Simulation summary

With DFT-PBE, we obtain for WTiHf4Si2O16 (No. 115) (remark: doubtful: it includes the strain energy of another functional's geometry) a formation energy of -2.90 eV per atom.
Calculations on Hg6Pb2SeSTe6 (No. 160) with DFT-PBE (remark: doubtful: it includes the strain energy of another functional's geometry) yield a formation energy of -0.12 eV per atom.
With DFT-PBE, we obtain for ordered Ge0.75Sn0.25 (No. 186) a formation energy of 0.05 eV per atom.
With DFT-r2SCAN, we obtain for ordered Hf1.5Ti1.5C2 (No. 156) (remark: doubtful: it includes the strain energy of another functional's geometry) a formation energy of -0.85 eV per atom.
Calculations on SnGeTe2 (Pmn21) with rev-vdW-DF2 yield a formation energy of -0.16 eV per atom.
With DFT-PBEsol, we obtain for TiHfSiGe (No. 47) a formation energy of -0.53 eV per atom.
Calculations on SiMoN2F4 (No. 38) with PBE+D3(BJ) yield a formation energy of -1.82 eV per atom.
With LAK, we obtain for ZnSiO3 (No. 12) (remark: doubtful: it includes the strain energy of another functional's geometry) a formation energy of -2.32 eV per atom. Measurements on ZnSiO3 (phase not stated) find a formation enthalpy of -1260 kJ/mol (298 K).
With SevenNet-0 (machine-learned potential), we obtain for AlLuO3 (No. 140) a formation energy of -3.30 eV per atom.
Calculations on BiLiO2 (No. 141) with MS2 yield a formation energy of -1.35 eV per atom.
Calculations on MgPbCs2Br6 (No. 25) with r²SCAN+rVV10 yield a formation energy of -1.84 eV per atom.
Calculations on Zr2CN (No. 156) with DFT-PBE yield a formation energy of -1.38 eV per atom.